Calculated properties

At the r2SCAN+rVV10 level, GaEt3 adsorbed on amorphous SiO2 with 4.1 OH per nm² (coverage 0.69 per nm², intact) (remark: one small patch, and a learned potential made the glass; the surface is metastable, as it has a lower form) shows a substrate deformation energy E_def,sub of 0.15 eV, a deformation energy of the adsorbate of 0.14 eV, an interaction energy of the strained adsorbate and surface in the distortion/interaction analysis of -1.23 eV and an adsorption energy contribution from nonlocal vdW correlation of -0.51 eV.